Simulation summary

crystal, system, method, remark, energy to remove that O from the film and insert it into the electrode [eV]
a shorted capacitor of polar (Pca21) Hf0.5Zr0.5O2 (001) between Pt(110) electrodes, "8 cation planes thick, ordered alloy, fcc Pt strained to fit the film, abrupt single-domain model, polarization counted from cubic fluorite, polarized from bottom to top, with one O moved from the film's outermost layer into the electrode at the top interface, one per 79 Å², neutral cell", PBEsol with a finer k-mesh on r²SCAN+rVV10 geometries, not checked against measurements; the electrode is strained by up to 5.7%; an electrode reconstructed; the defect is spread over several sites; includes a change in the film far from the defect; includes the electrode's rearranging; an unfinished lab check has two electrodes in the wrong order, 2.95
short-circuited MoSi₂(001)/Hf₀.₅Zr₀.₅O₂(001)/MoSi₂(001) capacitor with a ferroelectric Pca2_1 film and Si-terminated electrodes, "8 cation planes thick, ordered alloy, tetragonal MoSi2 strained to fit the film, abrupt single-domain model, polarization counted from cubic fluorite, polarized from bottom to top, with one O moved from the film's outermost layer into the electrode at the top interface, one per 53 Å², neutral cell", PBEsol on r²SCAN+rVV10 geometries, not checked against measurements; an unfinished lab check has two electrodes in the wrong order, 3.85
short-circuited Rh(110)/Pca2_1-Hf₀.₅Zr₀.₅O₂(001)/Rh(110) heterostructure, "8 cation planes thick, ordered alloy, fcc Rh strained to fit the film, abrupt single-domain model, polarization counted from cubic fluorite, polarized from bottom to top, with one O moved from the film's outermost layer into the electrode at the top interface, one per 79 Å², neutral cell", PBEsol with a finer k-mesh on r²SCAN+rVV10 geometries, not checked against measurements; an unfinished lab check has two electrodes in the wrong order, 3.52